DFT results

Y₄GaS₃ (space group I4/mmm); isotropic Eliashberg theory in r2SCAN; T_c (isotropic Migdal–Eliashberg) 0.0 K
Cd4ZnSe5 (space group I-4), temperature: 300; derived from AMSET without the carriers' screening of phonons (r2SCAN's bands fitted to HSE06's, with spin-orbit coupling), and from the phonons' Boltzmann equation (r2SCAN); figure of merit zT at 900 K and optimal electron doping, with κ_l scaled from its 300 K value 0.249
YIn(BO₃)₂ (space group R3̄); DFT (r2SCAN); lattice thermal conductivity along the a axis at room temperature from the Boltzmann transport equation with r2SCAN 11.02 W/m·K; r2SCAN lattice thermal conductivity κ_L in the b direction at room temperature from the phonon Boltzmann equation 11.02 W/m·K; c-axis lattice thermal conductivity at room temperature from the Boltzmann transport equation with r2SCAN 9.34 W/m·K; thermal-conductivity-weighted median phonon mean free path at room temperature from r2SCAN BTE calculations 45.5 nm; isotopically pure average lattice thermal conductivity at room temperature (r2SCAN, BTE) 10.56 W/m·K; Γ_4ph/Γ_total of heat-carrying phonons at room temperature (r2SCAN, BTE) 4.9 %
WC-type MoC; DFT (r2SCAN); minimum over directions of the phonon-limited resistivity ρ at room temperature (r2SCAN, with SOC correction if any) 7.80 μΩ cm